Computed values

zinc-blende GaP in F-43m, #216, cadmium atom occupying a gallium lattice site complexed with an oxygen atom occupying a phosphorus lattice site, charge -2, atom: Cd with 1 O at 2.32 Å, 3 P at 2.57 to 2.72 Å and 1 Ga at 2.79 Å, part of the defect; DFT (r2SCAN); ground-state q_Bader(Cd) 0.70 e
zinc-blende CdTe, tellurium vacancy, charge 0, atom: Cd with 3 Te at 2.76 to 2.77 Å, 3.4 Å from the defect; DFT (r2SCAN) (remark: the vacancy's electrons may be shared out unevenly); ground-state q_Bader(Cd) 0.57 e; Δq_Bader(Cd) relative to the pristine bulk -0.03 e
WC in P-6m2, #187, added Cd atom, having taken the site of one C, which it pushed off; DFT (r2SCAN); Cd Bader charge -0.18 e; atomic magnetic moment of cadmium 0 μ_B; relaxation volume ΔV_rel 21.0 Å3; closest Cd-C contact 2.04 angstrom; closest Cd-W contact 2.34 angstrom
Ta2N in P-31m, #162, cadmium atom occupying a tantalum lattice site; DFT (r2SCAN); Cd Bader charge 0.22 e; atomic magnetic moment of cadmium 0 μ_B; relaxation volume ΔV_rel 3.8 Å3; closest Cd-N contact 2.34 angstrom; closest Cd-Ta contact 2.91 angstrom
Cu in Fm-3m, #225, substitutional cadmium; DFT (r2SCAN); Cd Bader charge 0.19 e; atomic magnetic moment of cadmium 0 μ_B; closest Cd-Cu contact 2.61 angstrom
V2N in P-31m, #162, cadmium diffusing interstitially; DFT (r2SCAN); Q_Bader(Cd), lowest-energy state -0.85 e; magnetic moment of Cd in the lowest-energy state 0 μ_B; ΔV_rel (ground state) 22.9 Å3; nearest cadmium-vanadium separation in the lowest-energy state 2.35 angstrom
AuAl2 in Fm-3m, Cd on Au's site; DFT (r2SCAN); Cd Bader charge -2.36 e; atomic magnetic moment of cadmium 0 μ_B; relaxation volume ΔV_rel 5.8 Å3; closest Cd-Al contact 2.69 angstrom
RhAl in Pm-3m, #221, cadmium atom occupying an aluminum lattice site; DFT (r2SCAN); Cd Bader charge 0.34 e; atomic magnetic moment of cadmium 0 μ_B; relaxation volume ΔV_rel 6.2 Å3; closest Cd-Rh contact 2.66 angstrom; closest Cd-Al contact 2.98 angstrom